{"compound": "HfNbPtS6", "space_group": "P3m1", "system": "neutral S vacancy (site 3 of 6), 36-atom cell, from the pure elements", "method": "LDA", "remark": "doubtful: it includes the strain energy of another functional's geometry", "formation energy E_f [eV]": 2.59}
{"compound": "Sn2GeSeTe2", "space_group": "P3m1", "system": "neutral Se vacancy (next to 3 Ge and 3 Sn), 48-atom cell, from the pure elements", "method": "PET-MAD-S 1.6 (machine-learned potential)", "formation energy E_f [eV]": 1.95}
{"compound": "orthorhombic Al₅GaNi₆", "space_group": "Cmmm, No. 65", "system": "neutral gallium-on-nickel antisite (Ga_Ni) (next to 6 Al and 2 Ga), 36 atoms per supercell, pure elements as reference", "method": "PBEsol", "formation energy E_f [eV]": 1.75}
{"compound": "tetragonal Mo₅W₂Nb", "space_group": "I4/mmm, No. 139", "system": "neutral molybdenum-on-tungsten antisite (Mo_W), 32 atoms per supercell, pure elements as reference", "method": "HSE06", "remark": "doubtful: it includes the strain energy of another functional's geometry", "formation energy E_f [eV]": 0.06}
{"compound": "tetragonal AlAgSiTe₄", "space_group": "I4̄, No. 82", "system": "neutral native tellurium interstitial (Teᵢ), 35 atoms per supercell, pure elements as reference", "method": "PBEsol", "formation energy E_f [eV]": 1.97}
{"compound": "TaWC", "space_group": "P-3m1", "system": "neutral C vacancy (next to 6 Ta), 48-atom cell, from the pure elements", "method": "r2SCAN+SOC", "remark": "doubtful: it includes the strain energy of another functional's geometry", "formation energy E_f [eV]": 3.30}
{"compound": "rhombohedral ScY₃La₃Se₈", "space_group": "R3̄m, No. 166", "system": "neutral lanthanum-site vacancy (V_La), 30 atoms per supercell, pure elements as reference", "method": "HSE06", "remark": "doubtful: it includes the strain energy of another functional's geometry", "formation energy E_f [eV]": 1.54}
{"compound": "tetragonal Ga₂RhRu", "space_group": "P4/mmm, No. 123", "system": "neutral rhodium-site vacancy (V_Rh), 32 atoms per supercell, pure elements as reference", "method": "PET-OMAD-S (machine-learned potential)", "formation energy E_f [eV]": 1.43}